DFT results

Within HSE12s, Sn(Ga) in a sheet of GaNi₃Te₂ (Sn doping level: 25%) is found to have a workfunction of 4.56 eV. Within PBEsol, Cu(Ru) in RuVTa₆ in I4/mmm (1 of 4 replaced) is found to have a substitutional energy of 1.88 eV. AlAuHf in P6₃/mmc was studied in PBEsol, where its compression modulus equals 143 GPa. Within AK13, Ga₃AlHg₂Se₄ in Cm is found to have a calculated Eg of 2.20 eV. Neutral Vac(Al) (site 2 of 4) in Al₄GaIn₃N₈ in P3m1 (48-site supercell, all Δμ = 0 relative to the elemental phases) was studied in r²SCAN+D4, where its formation enthalpy equals 8.81 eV. HfZr2TiN4 in P4mm was studied in r²SCAN+SOC (remark: doubtful: it includes the strain energy of another functional's geometry), where its E_f equals -1.90 eV atom⁻¹. Within MACE-MPA-0 (machine-learned potential), Al₅Co(101̄0) surface in P3̄m1 (slab thickness = 9.7 Å) is found to have a surface energy γ of 1.05 J/m². Within PBEsol, In₂AuLa₆ in P6̄2m is found to have a calculated Eg of 0.00 eV. Neutral Sc(In) (site 2 of 2) in Al₄In₃ScN₈ in C2 (32-site supercell) was studied in HSE06, where its mean outward NN displacement Δr around the defect equals -0.054 Å and its largest displacement magnitude among host-lattice atoms equals 0.057 Å. HfTiCN(110) surface in P4/mmm (slab thickness = 8.8 Å) was studied in optB88-vdW (remark: doubtful: it includes the strain energy of another functional's geometry), where its surface energy γ equals 1.77 J/m². AgAuHg2S2 in P-1 was studied in LDA (remark: doubtful: it relaxed to a cell whose proportions differ from the given one's by over 8%), where its Hill-averaged shear modulus GH equals 8.64 GPa, its Young's modulus E in the Hill approximation equals 24.40 GPa, its ν_VRH equals 0.413, its polycrystalline longitudinal sound velocity equals 2.377 km/s, its polycrystalline transverse sound velocity equals 0.917 km/s and its elastic Debye temperature θD equals 112.7 K. Cs(Rb) in CuK₄RbO₂Se in P4/mmm (1 of 4 replaced) was studied in PBEsol, where its calculated E_LUMO − E_HOMO equals 1.118 eV. Within HSE06@PBE, SnSiO₄(010) surface in Cmmm (slab thickness = 12.9 Å) is found to have an ionization potential (IP) of 8.58 eV. Within LDA, neutral Vac(Zn) (next to 6 Cu, 2 Pd and 4 Zn) in Zn₆Cu₅Pd in Cmmm (36-site supercell) is found to have a mean density of states in a window of roughly ±0.4 eV centred on EF of 0.290 states/eV per atom. Within r²SCAN, Sn₂Ni₄YLa in P6̄m2 is found to have a lattice parameter along the a axis of 4.353 Å, a lattice parameter c of 9.186 Å, a density ρ of 7.712 g/cm³, a ⟨dNN⟩ of 2.648 Å and a shortest interatomic distance d_min of 2.574 Å. Within LDA, Al₂PdMn in P4/mmm (remark: doubtful: it includes the strain energy of another functional's geometry) is found to have an E_f of -0.54 eV atom⁻¹.